RbMgF3 (P63/mmc) by r2SCAN+rVV10 → density 3.60 g/cm³, cohesive energy 4.56 eV/atom
K2BaCu3As3 (R-3c) by r2SCAN+rVV10, for the best-conducting or the mean polarisation (remark: above a zero of ε1 at 2.25 eV that is too damped to count) → energy of the lowest plasmon for the best-conducting or the mean polarisation 11.79 eV
LaMg<sub>2</sub>Ni (Cmcm) by r2SCAN meta-GGA → net moment 0.00 μB per atom
CdUO<sub>4</sub> (Cmmm), temperature: 300 by r2SCAN meta-GGA → lattice thermal conductivity in its best direction at 300 K by the Boltzmann equation in r2SCAN 12.60 W/(m K), lattice thermal conductivity in r2SCAN at 300 K in the worst direction 5.90 W/(m K), ratio of the lattice thermal conductivity in r2SCAN at 300 K in the best direction to that in the worst 2.1, mean lattice thermal conductivity with one isotope of each element at 300 K by the Boltzmann equation in r2SCAN 8.96 W/(m K), mean width of the phonons, as a share of their frequency, in r2SCAN at 300 K 2.6 %, share of the lattice thermal conductivity that is tunnelling between modes at 300 K by the Boltzmann equation in r2SCAN 3 %
TlNbOBr4 (C2) by vdW-DF-cx, at 0 K, by one route → spontaneous polarisation 16.0 μC/cm²
YSeF (P-6m2) by HSE06 hybrid DFT → net moment 0.00 μB per atom
Sb<sub>2</sub>TeSe<sub>2</sub> (Pm) by rev-vdW-DF2 → density 5.82 g/cm³
TiO(SeO4) (P21/c), window: 700 1400 by r2SCAN+rVV10 → strongest Raman line between 700 and 1400 cm⁻¹ 707 cm⁻¹, scattering efficiency of the strongest Raman line between 700 and 1400 cm⁻¹ 3828.2 10⁻⁹ per cm and steradian, scattering efficiency of all the Raman lines between 700 and 1400 cm⁻¹, longitudinal ones aside 4517.5 10⁻⁹ per cm and steradian, share of the strongest Raman line between 700 and 1400 cm⁻¹ in the spectrum's area 62 %, highest vibration at Γ, without the longitudinal shift 1005 cm⁻¹